DFT results

RPBE on rescaled rev-vdW-DF2 geometries run on Pd(100) with one Pd atom 1.9 Å below the surface replaced by Mo (remark: the same calculation in rev-vdW-DF2 missed its lab check on pure metals) finished: substitution energy E_sub (Mo on the Pd site, elemental solid reference states) = -1.27 eV, impurity segregation energy, E(this site) − E(same site type 3.9 Å deep) = -0.11 eV
transition-state theory on optB88-vdW//r2SCAN+rVV10 run on amorphous HfO2 with 6.7 OH per nm², reaction C3H7O* → C3H6 + O* + H* at a full inhibitor layer of isopropanol (bound by iPrOH + OH* → C3H7O* + H2O; 5.0 per nm²), 1.19 nm² cell (remark: r2SCAN+rVV10 missed its lab check on layers' densities and losses; a lower path may exist; one patch of a glass that a learned potential made; with estimated vibrations) finished: decadic logarithm of the rate constant for the forward step in s⁻¹ at 250 °C = -3.1
harmonic transition-state theory on optB88-vdW//rev-vdW-DF2 run on SiHCl₂_ads → SiHCl_ads + Cl_ads on silicon-terminated TiSi₂(111) with the C54 structure (remark: the same calculation in rev-vdW-DF2 missed its lab check on barriers) finished: decadic logarithm of the forward rate coefficient in s⁻¹ at 200 °C = 10.6, decadic logarithm of the forward rate coefficient in s⁻¹ at 300 °C = 11.0, decadic logarithm of the forward rate coefficient in s⁻¹ at 400 °C = 11.2, log10 of the reverse rate coefficient in s⁻¹ per surface site at 300 °C, for unit coverages of the reacting species = 10.9
r2SCAN ΔSCF on HSE06 geometries run on SiO2 on Si(110) (model 2), O atom (bonded to 2 Si at 1.61 to 1.62 Å with an angle of 122°; 3.3 Å from the defect's centre; 0.5 Å into the amorphous SiO2 from the interface) at a Si dangling bond (backed by three Si, a centre of the Pb family) (charge 0; spin moment 1 μB; 2.2 Å into the Si from the interface) in a stack (remark: atoms' shifts narrowly missed their lab check; one small model of the interface; the mean of any spin-split line) finished: O 1s chemical shift from the average binding energy in the bulk-like region of the amorphous SiO₂ in the absence of the defect = -1.08 eV
LC-ωPBE-D3(BJ)/SMD//B3LYP-D4 run on the aqueous cleavage of the Si-O bond of Si(C3H7)(OH)2-OSiH3 (a cluster model of a low-k film or a silane's monolayer) by HF with H3O⁺, 3 further explicit waters, etchant at 1 mol/L, its parts already together, associative path (remark: this method missed its lab check; the change with temperature is unreliable) finished: log10 of the per-bond transition state theory rate in s⁻¹ at 80 °C with 1 M preformed etchant complex = 0.5
r2SCAN on r2SCAN+rVV10 geometries run on bare (0001) β-Si₃N₄, C atom (in C2H6N; bonded to 3 H and N; one of 2 alike) of the adsorbed product of the step SiMe3(NMe2) → SiMe3* + NMe2*, θ = 0.67 nm⁻² (remark: the surface is metastable, as it has a lower form; the product may have lower forms) finished: net Bader charge of the carbon atom in the ground state = 0.37 e, final-state Bader charge of C, including the core-hole charge = -0.76 e, adsorbate's uptake of Bader electrons in response to core ionisation (overstates the charge transfer) = 0.14, highest minus lowest initial-state C 1s core-level shift (CLS) among like atoms = 0.22 eV
B3LYP-D4/C-PCM run on second transition state (TS2) in the mechanism by which H₃PO₄ cleaves the Ge–O bond of Ge(OH)₂F-OGe(OH)₃ (a cluster representing GeO₂) in water, 3 further explicit waters, etchant at 1 mol/L, associative path; at this point: H transfer finished: Ge-O bond distance (bond to the leaving group) = 1.983 Å, modulus of the imaginary frequency ωi = 713 cm^-1
transition-state theory on HSE06-D3(BJ)//r2SCAN+rVV10 with a CCSD(T) cluster correction run on Cl-terminated Ge(111), reaction GeH4(g) + Cl* → H* + GeH3Cl(g) (exchange with a surface group; the two bonds swap partners) at a surface Ge atom, 1.25 nm² slab cell (remark: not checked against measurements) finished: log rate (base 10, s⁻¹ per free site) with the gas at 1 Torr as the initial state, at 300 °C = -14.8, log rate (base 10, s⁻¹ per free site) with the gas at 1 Torr as the initial state, at 400 °C = -12.2, log rate (base 10, s⁻¹ per free site) with the gas at 1 Torr as the initial state, at 500 °C = -10.3, log10 of the rate coefficient in s⁻¹ for crossing the barrier out of the adsorbed state at 300 °C = -7.5
DFT-LDA run on rutile-structured TiO₂, (110) film clamped to the lattice of RhO2, space group Cmm2, the ideal rutile cell's axes a ≤ b (remark: not checked against measurements) finished: a-axis lattice constant = 4.464 Å, cell parameter along the b axis = 4.464 Å, unit-cell edge length c = 3.061 Å, unit-cell volume per formula unit (V/Z) = 30.50 Å^3, maximum lattice angle deviation from 90° = 0.9 degrees
ωB97M-V/SMD//B3LYP-D4 run on F⁻ attack on Ge(OH)₃-Cl in water with cleavage of the Ge–Cl bond, associative attack at 1 molar etchant, with 3 more water molecules included explicitly (remark: this method missed its lab check) finished: Δ‡G at 25 °C (greatest increase from the reactants or any preceding local minimum) = 21.6 kJ mol⁻¹, log₁₀(k_TST/s⁻¹) per bond (25 °C, [etchant] = 1 M) = 9.0, log_10 of the per-bond second-order Eyring rate constant (M⁻¹ s⁻¹) at 25 °C in the dilute limit = 9.0
optB88-vdW on rev-vdW-DF2 geometries run on clean Co(0001), ordered monolayer of the phosphonic acid C4H11O3P (R-PO(OH)2 → RPO3* + H2, R = butyl), 3.17 molecules per square nanometre, with 1 in the computational cell (remark: not checked against measurements; uncertain by about 0.2 μB) finished: FM slab spin moment difference, coated minus uncoated = 0.2 μB per molecule
r2SCAN+rVV10 run on hydroxylated wurtzite ZnO(0001), with 5.6 bridging OH per nm², O atom (bonded to Mo) of intact adsorbed MoO2Cl2, coverage 0.92 per nm² (remark: the slab has an unscreened polarization field; partly dissociated, with a bond stretched by over 18%; a bond of the surface opens) finished: O-Mo bond distance = 1.68 Å, vertical offset Δz from the highest non-H atom of the pre-adsorption surface = 3.0 Å